DFT results

At the PET-OMAD-S (machine-learned potential) level, SrGeV2O8 [No. 12] shows a volume per atom of 13.8 Å3/atom.
At the PBEsol level, ordered CuAlTe0.5Se0.5S [No. 1] shows an electron effective mass m* of 0.17 mₑ.
At the BEEF-vdW level, a neutral Ta vacancy (site 3 of 3) in Hf2Ta3Mo3C8 [P1] (32-atom cell) (remark: doubtful: the cells may differ in a second way, such as a distortion that only some of them made, so their differences needn't come from the stated change) shows a DOS within ~0.4 eV of E_F of 0.272 states/eV per atom.
At the r²SCAN level, Br incorporated on the S sublattice (Br_S) (site 4 of 6) in TlSbP2S6 [No. 4] (1 of 24 replaced) shows a substitutional energy of 0.98 eV.
At the r2SCAN0 level, As incorporated on the Se sublattice (As_Se) in YSeF [No. 187] (As doping level: 5.56%) (remark: doubtful) shows a theoretical energy gap between occupied and unoccupied states of 1.748 eV.
According to r2SCAN+D3(BJ), Hf3Pt2Se10 [C2/m] has an electron effective mass m* of 0.53 mₑ.
According to rVV10, Cd incorporated on the In sublattice (Cd_In) in InGaSe3 [No. 11] (1 of 8 replaced) has a substitutional energy of 0.59 eV.
According to PBEsol+DMFT, Au substituting for Co in delafossite PdCoO2 [R-3m] (1 in 7) has a largest persistent d-electron local moment in the paramagnet of 0.195 μB and a largest instantaneous d-shell magnetic moment of 1.040 μB.